First-principles data

- NbW<sub>2</sub>S<sub>3</sub>Se<sub>3</sub>, two-dimensional crystal: RPBE near-Fermi-level density of states (DOS, window half-width ≈ 0.2 eV) 0.386 states/eV per atom
- Ta<sub>2</sub>Ag [P-3m1, trigonal], on the lattice of Mo2Ag: rSCAN near-Fermi-level density of states (DOS, window half-width ≈ 0.2 eV) 0.917 states/eV per atom, ⟨v<sub>F</sub>⟩ 4.015 10⁵ m/s
- PtMg2 [Fm-3m]: SCAN near-Fermi-level density of states (DOS, window half-width ≈ 0.2 eV) 0.277 states/eV per atom
- Mo<sub>2</sub>Ru<sub>2</sub>CAs<sub>3</sub> [P3m1, trigonal]: LDA near-Fermi-level density of states (DOS, window half-width ≈ 0.2 eV) 0.955 states/eV per atom
- W<sub>4</sub>Hf<sub>3</sub>Si<sub>5</sub> [Cm, monoclinic], +1.5% biaxial strain in the (001) plane: PBE average volume per atom 17.1 A^3/atom
- IrRuNi6Si8 [Pm]: MACE-MPA-0 (machine-learned potential) E<sub>form</sub> -0.54 eV/atom
- ScGaO3 [R3c], on the lattice of InGaO3: r2SCAN calculated lowest direct bandgap 3.710 eV
- V<sub>6</sub>Ag<sub>3</sub>O<sub>13</sub> [C2/m, monoclinic]: r2SCAN largest single-site spin moment (m<sub>max</sub>) 1.520 μ_B
- Mn<sub>6</sub>Pt<sub>5</sub>Cu [Pmmm, orthorhombic], -2.4% biaxial strain in the (010) plane: PBE (remark: doubtful) ε<sub>⊥</sub> (normal to the (010) plane) 3.565 %
- Ba<sub>2</sub>TiPbO<sub>6</sub> [P4/mmm, tetragonal]: PBEsol m<sub>h</sub>* (harmonic average over directions) 1.181 m_e
- BaZn2 [Imma], -2% biaxial strain in the (001) plane: PBE maximum first-shell Ba–neighbour separation r<sub>max</sub> 4.467 angstrom
- zinc-blende SiC, at 12 GPa: PBEsol volumetric mass density 3.384 g/cm³, average nearest-neighbour interatomic distance 1.856 angstrom, minimum Si–neighbor distance d<sub>min</sub> 1.856 angstrom; vs experiment: SiC (β (3C), F-43m) at ambient pressure: density 3.21 g/cm³ (293 K)
- ordered W<sub>0.5</sub>Mo<sub>0.5</sub>Si<sub>2</sub> [C2/m, monoclinic], -3% biaxial strain in the (001) plane: PBEsol maximum first-shell Mo–neighbour separation r<sub>max</sub> 2.591 angstrom, ε<sub>⊥</sub> (normal to the (001) plane) 1.602 %
- LiMn<sub>2</sub>S<sub>4</sub> [I4<sub>1</sub>/amd, tetragonal], on the lattice of LiMn2Se4: LDA net magnetization 0.95 μB/atom
- ordered In<sub>0.5</sub>Ga<sub>1.5</sub>O<sub>3</sub> [Cm, monoclinic], +2.4% uniaxial strain along [001], other dimensions held: HSE06@PBE calculated energy band gap 3.09 eV; vs experiment: In0.5Ga1.5O3 (alloy): band gap 4.55 eV (PLD film)
- Pd<sub>2</sub>NiSi<sub>6</sub> [I4/mmm, tetragonal]: PBEsol E<sub>form</sub> -0.34 eV/atom
- ordered Ge<sub>0.2</sub>Si<sub>0.8</sub> [C2/m, monoclinic]: Tersoff (force field) average volume per atom 20.5 A^3/atom
- PdPt5Ge3 [Amm2], +3.6% shear strain between [100] and [001]: revPBE near-Fermi-level density of states (DOS, window half-width ≈ 0.2 eV) 0.214 states/eV per atom
- V<sub>3</sub>MnCP<sub>2</sub> [P-62m, hexagonal]: PBE E<sub>form</sub> -0.67 eV/atom
- cubic KNbO<sub>3</sub>: MACE-MPA-0+D3(BJ) (machine-learned potential) energy relative to the P4mm phase 6.06 meV per atom
- GdNi3B [Pm-3m]: MACE-MPA-0 (machine-learned potential) lowest zone-center optical phonon frequency (negative if imaginary) -75.42 cm-1
- In<sub>2</sub>SSe<sub>2</sub> [P3m1, trigonal], at 6 GPa: PBE+D4 average volume per atom 22.1 A^3/atom
- Ga3AlSb4 [R3m], +2% uniaxial strain along [0001], other dimensions held: PBE average nearest-neighbour interatomic distance 2.705 angstrom, shortest Al nearest-neighbour distance 2.706 angstrom, maximum first-shell Al–neighbour separation r<sub>max</sub> 2.733 angstrom
- Ti<sub>4</sub>Nb<sub>2</sub>CN<sub>5</sub> [P-3m1, trigonal]: r2SCAN volumetric mass density 6.327 g/cm³, average nearest-neighbour interatomic distance 2.142 angstrom, length of lattice vector a 2.972 angstrom, lattice parameter c 15.76 angstrom, avg. NN distance at the Ti site (6 neighbors) 2.153 angstrom